First-principles data

[Stillinger-Weber (force field)] HgZnS2 (space group Pna21), +2% biaxial strain in the (001) plane, other dimensions held: energy relative to the unstrained cell = 8.650 meV/atom, mean in-plane stress, positive in tension = 3.043 GPa
[DFT-PBEsol] Al5BN6 (space group P31m), +3% uniaxial strain along [0001]: energy relative to the unstrained cell = 9.395 meV/atom, uniaxial stress, positive in tension = 10.75 GPa
[DFT-PBEsol] trigonal As4Au2Ba3Zn2 (space group No. 164), +3% axial strain along [1-100] at fixed cross-section: energy relative to the unstrained cell = 7.556 meV/atom, uniaxial stress, positive in tension = 3.133 GPa
[MS-PBEl] monoclinic Ag2AuF6Na3 (space group No. 12), +1.6% biaxial strain parallel to (001): energy relative to the unstrained cell = 0.587 meV/atom, mean in-plane stress, positive in tension = 0.604 GPa
[DFT (LDA)] scheelite-type calcium molybdate, uniaxial strain ε = +1% along [001]: energy relative to the unstrained cell = 0.435 meV/atom, uniaxial stress, positive in tension = 1.131 GPa
[BEEF-vdW] CdI2-type silicon disulfide (space group No. 164), +3% biaxial strain parallel to (0001): energy relative to the unstrained cell = 22.07 meV/atom, mean in-plane stress, positive in tension = 5.763 GPa
[PET-OMAD-S (machine-learned potential)] tetragonal AgAu2In2Sn (space group No. 115), -1.5% biaxial strain parallel to (001): energy relative to the unstrained cell = 1.433 meV/atom, mean in-plane stress, positive in tension = -0.655 GPa
[DFT-PBEsol] SrBeSbH (space group P3m1), +1.5% uniaxial strain along [0001]: energy relative to the unstrained cell = 0.870 meV/atom, uniaxial stress, positive in tension = 1.042 GPa
[DFT-PBEsol] sinoite (disilicon dinitride oxide), -0.8% biaxial strain parallel to (100): energy relative to the unstrained cell = 1.300 meV/atom, mean in-plane stress, positive in tension = -2.175 GPa
[CHGNet 0.3.0 (machine-learned potential)] Sc2GaN3 (space group P-3m1), +1% biaxial strain in the (0001) plane: energy relative to the unstrained cell = 1.970 meV/atom, mean in-plane stress, positive in tension = 2.912 GPa
[DFT (LDA)] tetragonal Cd2SeTe (space group No. 115), uniaxial strain ε = -1.5% along [001]: energy relative to the unstrained cell = 0.549 meV/atom, uniaxial stress, positive in tension = -0.381 GPa
[r²SCAN+D3(BJ)] gamma-Si3N4 (space group Fd-3m), +3.6% shear strain between [001] and [110]: energy relative to the unstrained cell = 12.06 meV/atom, shear stress = 13.12 GPa